Computed values

HSE12s+SOC run on B1 Ba1 Cu1 Se3(100) surface (space group C2/m, monoclinic), 5.1 Å film finished: electron affinity χ = 2.70 eV
LDA run on Ge1 Mn2 Se4(101) surface (space group I4̄2m, tetragonal), 15.2 Å film (remark: not the ground state) finished: electron affinity χ = 5.31 eV
HSE run on Na2 O3 Ti1, (001) thin film, about 8 Å thick, with Ag for the outermost Na finished: electron affinity χ = 3.09 eV
optB88-vdW run on Mn2 O8 W1 Zr1(010) surface (space group Cmmm, orthorhombic), 10.5 Å film (remark: not the ground state) finished: electron affinity χ = 5.88 eV
rev-vdW-DF2 run on At2 C1 Lu2 (space group P3̄m1, trigonal), freestanding sheet, 1 layer finished: electron affinity χ = 4.18 eV
rev-vdW-DF2 run on ordered PtS₀.₇₅Se₁.₂₅, freestanding sheet (remark: doubtful) finished: electron affinity χ = 4.33 eV
r²SCAN+D3(BJ) run on S1 Se1 W1 (space group Pnma, orthorhombic), freestanding sheet, 1 layer finished: electron affinity χ = 3.74 eV
LDA+U run on ilmenite NiTiO3 (space group R-3), (11-20) surface, 7.5 Å film (remark: not the ground state) finished: electron affinity χ = 4.65 eV
HISS+SOC run on O6 Sn1 Ta2(110) surface (space group C2/m, monoclinic), 10.6 Å film finished: electron affinity χ = 4.10 eV
HSE06+D3(BJ) run on titanium disulphide (space group R3m, rhombohedral), freestanding sheet, 5 layers (remark: doubtful: this k-mesh is coarse for a metal) finished: electron affinity χ = 5.73 eV
GGA-PBEsol run on MgBeSn2As4 (space group I-4), (100) surface, 11.6 Å film finished: electron affinity χ = 3.97 eV
r²SCAN run on ZrTi2Se6, sheet finished: electron affinity χ = 5.41 eV